Simulation summary

formula & symmetry & functional & remark & energy relative to the P42/m structure [meV/atom] \\
\hline
PtSe & Fm$\bar{3}$m & DFT-LDA & doubtful: it includes the strain energy of another functional's geometry & 189.2 \\
palladium monoselenide & Fm$\bar{3}$m & SCAN & doubtful: it includes the strain energy of another functional's geometry & 158.3 \\